rev-vdW-DF2 run on solid Zn(C8H14NO)2 (C8H14NO has SMILES CC([O-])=CC(C)=NC(C)C), molecular crystal, space group Iba2, 4 formula units per primitive cell finished: d_avg(Zn–O) = 1.979 Å, d_avg(Zn–N) = 1.991 Å, intermolecular d_min(C···H) = 2.73 Å, shortest intermolecular hydrogen–hydrogen contact distance = 2.23 Å, shortest intermolecular carbon–carbon contact distance = 3.40 Å, intermolecular d_min(Zn···C) = 4.39 Å